Relaxed structures from a DFT study of HfCp2Me2 adsorbed on bare Ru(0001)

They can include metastable forms and reference structures, such as a clean host or a free molecule. Learned potentials proposed many of the starting structures, and made any amorphous part.

A slab (C12H16HfRu64), relaxed in r2SCAN+rVV10 with the first 32 atoms held:
93
Lattice="10.788 0 0 -5.394 9.3427 0 0 0 27" pbc="T T F"
Ru 0 1.557 5
Ru 2.697 1.557 5
Ru 5.394 1.557 5
Ru 8.091 1.557 5
Ru -1.349 3.893 5
Ru 1.349 3.893 5
Ru 4.045 3.893 5
Ru 6.743 3.893 5
Ru -2.697 6.229 5
Ru 0 6.229 5
Ru 2.697 6.229 5
Ru 5.394 6.229 5
Ru -4.045 8.564 5
Ru -1.349 8.564 5
Ru 1.349 8.564 5
Ru 4.045 8.564 5
Ru 1.349 0.779 7.126
Ru 4.045 0.779 7.126
Ru 6.743 0.779 7.126
Ru 9.44 0.779 7.126
Ru 0 3.114 7.126
Ru 2.697 3.114 7.126
Ru 5.394 3.114 7.126
Ru 8.091 3.114 7.126
Ru -1.349 5.45 7.126
Ru 1.349 5.45 7.126
Ru 4.045 5.45 7.126
Ru 6.743 5.45 7.126
Ru -2.697 7.786 7.126
Ru 0 7.786 7.126
Ru 2.697 7.786 7.126
Ru 5.394 7.786 7.126
Ru 2.705 1.556 9.188
Ru 5.402 1.557 9.243
Ru 8.095 1.566 9.234
Ru -1.339 3.876 9.233
Ru 1.355 3.905 9.249
Ru 6.755 3.885 9.242
Ru -2.692 6.227 9.242
Ru 0.014 6.228 9.246
Ru 2.703 6.222 9.248
Ru 5.404 6.225 9.239
Ru 4.062 8.556 9.236
Ru 0.013 1.552 9.259
Ru 4.059 3.884 9.264
Ru -4.04 8.56 9.258
Ru -1.326 8.568 9.273
Ru 1.338 8.562 9.255
Ru 1.359 0.768 11.305
Ru 9.475 0.811 11.27
Ru -0.019 3.129 11.274
Ru 2.687 3.126 11.316
Ru 8.116 3.126 11.282
Ru 5.43 3.156 11.337
Ru -1.345 5.417 11.314
Ru 1.389 5.439 11.28
Ru 6.711 5.43 11.268
Ru 4.066 5.452 11.282
Ru -2.715 7.77 11.341
Ru 2.71 7.777 11.302
Ru 5.394 7.753 11.28
Ru 6.851 0.735 11.392
Ru 3.999 0.818 11.384
Ru 0.005 7.771 11.387
C 2.758 1.509 13.01
C -1.345 6.676 13.121
H 1.732 0.98 13.159
H 2.521 2.631 13.166
H -1.349 5.505 13.159
H 2.689 8.185 13.198
C 2.348 9.283 13.203
H 8.637 0.497 13.536
Hf 5.412 0.978 13.557
H 5.59 4.19 13.625
H -3.507 6.972 13.714
C -2.489 7.345 13.73
C -0.151 7.306 13.669
H 0.788 6.77 13.767
H 3.101 1.297 14.046
H 7.869 2.888 14.203
H 1.768 9.18 14.164
C 5.695 3.365 14.324
C 6.905 2.704 14.66
C -2.005 8.252 14.682
C -0.593 8.253 14.674
C 4.671 2.85 15.154
H 3.644 3.18 15.155
H -2.626 8.818 15.365
H 0.002 8.512 15.545
C 6.617 1.773 15.683
C 5.234 1.856 15.982
H 7.33 1.113 16.158
H 4.708 1.277 16.728

A slab (C12H16HfRu64), relaxed in rev-vdW-DF2 with the first 32 atoms held:
93
Lattice="10.8452 0 0 -5.4226 9.3922 0 0 0 27.1431" pbc="T T F"
Ru 0 1.565 5.026
Ru 2.711 1.565 5.026
Ru 5.423 1.565 5.026
Ru 8.134 1.565 5.026
Ru -1.356 3.914 5.026
Ru 1.356 3.914 5.026
Ru 4.066 3.914 5.026
Ru 6.779 3.914 5.026
Ru -2.711 6.262 5.026
Ru 0 6.262 5.026
Ru 2.711 6.262 5.026
Ru 5.423 6.262 5.026
Ru -4.066 8.609 5.026
Ru -1.356 8.609 5.026
Ru 1.356 8.609 5.026
Ru 4.066 8.609 5.026
Ru 1.356 0.783 7.164
Ru 4.066 0.783 7.164
Ru 6.779 0.783 7.164
Ru 9.49 0.783 7.164
Ru 0 3.131 7.164
Ru 2.711 3.131 7.164
Ru 5.423 3.131 7.164
Ru 8.134 3.131 7.164
Ru -1.356 5.479 7.164
Ru 1.356 5.479 7.164
Ru 4.066 5.479 7.164
Ru 6.779 5.479 7.164
Ru -2.711 7.827 7.164
Ru 0 7.827 7.164
Ru 2.711 7.827 7.164
Ru 5.423 7.827 7.164
Ru 2.719 1.564 9.239
Ru 0.01 1.561 9.306
Ru 5.428 1.564 9.291
Ru 8.138 1.575 9.282
Ru -1.345 3.897 9.281
Ru 1.36 3.927 9.296
Ru 4.08 3.905 9.308
Ru 6.788 3.906 9.288
Ru -2.708 6.261 9.29
Ru 0.013 6.262 9.296
Ru 2.716 6.256 9.296
Ru 5.433 6.26 9.287
Ru -4.062 8.605 9.307
Ru -1.335 8.613 9.32
Ru 1.345 8.607 9.303
Ru 4.082 8.603 9.285
Ru 9.528 0.816 11.331
Ru -0.021 3.146 11.336
Ru 8.155 3.144 11.343
Ru 1.396 5.467 11.343
Ru 4.088 5.48 11.343
Ru 6.742 5.455 11.332
Ru 5.421 7.796 11.342
Ru 6.886 0.743 11.448
Ru 1.364 0.774 11.365
Ru 4.02 0.82 11.441
Ru 2.704 3.145 11.374
Ru 5.456 3.164 11.395
Ru -1.353 5.447 11.37
Ru -2.729 7.812 11.405
Ru 0.006 7.816 11.446
Ru 2.723 7.814 11.363
C 2.767 1.539 13.063
H 1.735 1.009 13.228
H 2.531 2.671 13.227
H -1.369 5.54 13.237
C -1.359 6.714 13.181
H 2.684 8.231 13.268
C 2.352 9.34 13.266
H 8.679 0.504 13.6
Hf 5.452 1.019 13.626
C -0.158 7.349 13.722
H 5.588 4.23 13.766
H 0.78 6.8 13.837
H -3.527 7.015 13.787
C -2.506 7.403 13.776
H 3.132 1.323 14.099
H 1.761 9.248 14.233
H 7.899 2.942 14.296
C 5.711 3.391 14.454
C -2.014 8.321 14.726
C -0.597 8.314 14.72
C 6.936 2.732 14.761
C 4.698 2.839 15.284
H 3.659 3.16 15.306
H -2.638 8.893 15.415
H -0.002 8.561 15.603
C 6.67 1.772 15.771
C 5.285 1.831 16.087
H 7.401 1.109 16.23
H 4.771 1.224 16.83

A slab (C12H16HfRu64), relaxed in vdW-DF2 with the first 32 atoms held:
93
Lattice="11.1785 0 0 -5.5893 9.6809 0 0 0 27.9774" pbc="T T F"
Ru 0 1.613 5.181
Ru 2.795 1.613 5.181
Ru 5.589 1.613 5.181
Ru 8.384 1.613 5.181
Ru -1.398 4.034 5.181
Ru 1.398 4.034 5.181
Ru 4.191 4.034 5.181
Ru 6.987 4.034 5.181
Ru -2.795 6.455 5.181
Ru 0 6.455 5.181
Ru 2.795 6.455 5.181
Ru 5.589 6.455 5.181
Ru -4.191 8.874 5.181
Ru -1.398 8.874 5.181
Ru 1.398 8.874 5.181
Ru 4.191 8.874 5.181
Ru 1.398 0.807 7.384
Ru 4.191 0.807 7.384
Ru 6.987 0.807 7.384
Ru 9.782 0.807 7.384
Ru 0 3.227 7.384
Ru 2.795 3.227 7.384
Ru 5.589 3.227 7.384
Ru 8.384 3.227 7.384
Ru -1.398 5.647 7.384
Ru 1.398 5.647 7.384
Ru 4.191 5.647 7.384
Ru 6.987 5.647 7.384
Ru -2.795 8.068 7.384
Ru 0 8.068 7.384
Ru 2.795 8.068 7.384
Ru 5.589 8.068 7.384
Ru 0.012 1.613 9.584
Ru 2.805 1.606 9.573
Ru 5.595 1.609 9.555
Ru 8.385 1.614 9.582
Ru -1.388 4.03 9.594
Ru 1.4 4.029 9.577
Ru 4.202 4.026 9.575
Ru 6.994 4.028 9.555
Ru 5.601 6.448 9.575
Ru -2.786 6.452 9.582
Ru 0.005 6.451 9.584
Ru 2.797 6.456 9.577
Ru -4.186 8.87 9.58
Ru -1.392 8.867 9.579
Ru 1.405 8.867 9.594
Ru 4.198 8.863 9.581
Ru 1.387 0.82 11.691
Ru 7.007 0.834 11.693
Ru 9.786 0.802 11.696
Ru 4.201 0.853 11.683
Ru 0.018 3.192 11.694
Ru 2.794 3.228 11.709
Ru 8.367 3.196 11.695
Ru 1.437 5.62 11.68
Ru 4.189 5.638 11.71
Ru 6.948 5.609 11.688
Ru -2.785 8.062 11.747
Ru 2.835 8.073 11.692
Ru 5.571 8.068 11.688
Ru 5.582 3.239 11.767
Ru -1.382 5.625 11.778
Ru 0.028 8.068 11.777
C -2.316 7.784 14.006
C -0.729 6.052 14.086
C -2.119 6.336 14.071
C -0.011 7.335 14.084
C -0.981 8.371 14.072
H -2.89 5.624 14.32
H -0.782 9.398 14.334
H -0.292 5.115 14.396
H 1.011 7.455 14.409
H -3.177 8.274 14.445
Hf 4.971 3.552 14.499
H 3.237 1.258 14.561
H 3.454 6.439 14.591
H 6.123 6.613 14.566
H 6.565 1.224 14.746
H 2.24 2.651 14.949
C 3.232 2.21 15.102
H 7.595 2.587 15.17
C 4.123 5.898 15.242
C 5.548 5.987 15.229
C 6.586 2.175 15.298
H 3.33 1.988 16.174
C 3.75 5.018 16.294
C 6.049 5.156 16.267
H 6.453 1.95 16.363
H 7.088 5.004 16.517
H 2.743 4.741 16.564
C 4.938 4.559 16.924
H 4.991 3.859 17.744
